Calculated properties

Formula; Space group; System; observed; Theory; Remark; Result
InTi₅; -; (010)-oriented slab, approximately 12 Å thick; -; PBEsol; -; N(E) within ~0.2 eV of EF 1.645 states/eV per atom
(100) orthorhombic Ag₂GeSTe₂ surface; No. 36; 19.5 Å slab; -; HSE06; -; CBM depth below vacuum 4.35 eV
MgPb7Se4S4; Cm; -; -; r2SCAN; -; "mean nearest-neighbour (NN) distance of selenium for a coordination number of 6 3.019 Å; mean nearest-neighbour (NN) distance of sulfur for a coordination number of 6 2.996 Å"
RhGaSe3; -; Sn substituting for Ga in a sheet, 1 in 4; -; vdW-DF2; -; "calculated maximum gap around the Fermi energy 0.388 eV; calculated gap between the highest occupied and lowest unoccupied levels 0.000 eV"
cubic RuNaRb₂F₆; No. 225; neutral point defect V_F, 30-atom supercell; -; PBEsol; -; "N(E) within ~0.4 eV of EF 0.469 states/eV per atom; DOS spin polarization near EF -78.22 %; total spin moment per cell 4 μ_B"
H3CuZnO3Cl; P21/m; neutral O vacancy (site 1 of 2), 36-atom cell; -; MS1; -; "total spin moment per cell 2 μ_B; largest local spin magnetic moment μ_spin 0.698 μ_B"
hexagonal Rh₃ScB₄; No. 176; point defect Mg_Sc, substitution level 1/4; -; r2SCAN+SOC; -; N(E) within ~0.4 eV of EF 0.202 states/eV per atom
MgPtAgGa; F-43m; -; -; PBEsol; -; "C44 62.76 GPa; Poisson's ratio νH in the Hill approximation 0.387"
trigonal Al₂Co₃Hf; No. 164; point defect Zn_Co (next to 4 Al and 4 Hf), substitution level 1/18; -; PBEsol; -; energy of substitution 1.04 eV
(010) orthorhombic AuPtCa₂ surface; No. 38; 7.8 Å slab; -; MS-PBEl; -; electron work function 2.92 eV
(001) tetragonal HgTl₂SiTe₄ surface; No. 121; 7.0 Å slab; -; r2SCAN; -; electron work function 5.13 eV
GaAl2B2As5; R3m; -; -; rev-vdW-DF2; doubtful: the gap is so narrow that the bands may be inverted; harmonic mean of the directional hole effective masses 0.199 m_0
orthorhombic Ba2SiO4; Pnma; -; formation enthalpy = -2287.8 kJ/mol (298 K); SCAN; doubtful: it includes the strain energy of another functional's geometry; formation energy per atom -3.34 eV atom⁻¹
MgYGe; I4/mmm; (001) surface, 22.7 Å film; -; AM05; -; calculated Eg 0.00 eV
MgGeSn2O6; R3; Ga substituting for Sn (site 2 of 2), 1 in 8; -; HSE06; doubtful: it includes the strain energy of another functional's geometry; energy of substitution -0.73 eV
Nb2Te3; C2/m; (100) surface, 6.2 Å film; -; LDA; -; N(E) within ~0.2 eV of EF 0.550 states/eV per atom
cubic AlScYMg; No. 216; point defect Hf_Y, substitution level 1/8; -; r2SCAN-L; -; N(E) within ~0.4 eV of EF 0.644 states/eV per atom
IrLaGe₂; -; (001)-oriented slab, thickness of about 9 Å, with substitution of the outermost Ir by Ni; -; HSE06; -; calculated Eg 0.00 eV
rhombohedral ZnAg₂La; No. 166; -; -; r2SCAN; -; formation energy per atom -0.23 eV atom⁻¹
rhombohedral TaZr₃Te₈; No. 166; -; -; optPBE-vdW; doubtful: it includes the strain energy of another functional's geometry; formation energy per atom -0.73 eV atom⁻¹
cubic SnRu₈Ti₄Ge₃; No. 221; -; -; SOGGA; doubtful: it includes the strain energy of another functional's geometry; ΔE_mix vs. Fm3̄m TiRu₂Ge and Fm3̄m TiRu₂Sn 11.92 meV atom⁻¹
tetragonal Ga₂Se₅; No. 87; -; -; PBEsol; -; formation energy per atom -0.39 eV atom⁻¹
InSbSe2; R-3m; As substituting for Se, 1 in 14; -; r2SCAN; -; "unit-cell parameter a 4.204 Å; c 21.07 Å; mean dopant–neighbour distance over the 6 closest atoms 2.936 Å; change in cell volume per atom -1.623 %"
tetragonal PtTa₈; No. 139; neutral point defect Hᵢ, 27-atom cell, Ta-rich growth conditions; -; MACE-MPA-0 (machine-learned potential); -; formation enthalpy -0.28 eV